First-principles data

| crystal | functional | remark | activation barrier relative to the adsorbed reactant [eV] | TS energy vs. gas-phase reactant [eV] |
|---|---|---|---|---|
| the reaction CH2CHCCH* → CH2CHCC* + H* on Cu(111) | r²SCAN+rVV10//rev-vdW-DF2 | the same calculation in rev-vdW-DF2 missed its lab check | 1.62 | -0.27 |